According to LAK ΔSCF on r2SCAN geometries, a Zn atom (neighbours O at 1.92, 2.00 and 2.08 Å; H at 1.69 Å; nearest metal Ga at 2.99 Å; 1.69 Å from the defect) at an O vacancy holding two H (charge 0; as two H on metals; the missing O was bonded to 1 Ga and 2 Zn; nearest metals Zn at 1.5 Å, Zn at 2.7 Å, Zn at 2.8 Å, Zn at 3.5 Å and Ga at 3.5 Å) in amorphous InGaZnO4 (remark: not checked against measurements; a learned potential made the glass; the structure isn't a minimum in HSE06; includes a lasting rearrangement of the glass) has a ΔEB(Zn 2p) with respect to the pristine-film Zn average of 0.11 eV.
At the CCSD(T)//ωB97X-D3(BJ) level, gaseous CFClBr (name: bromochlorofluoromethyl radical) shows an AIE of 8.10 eV.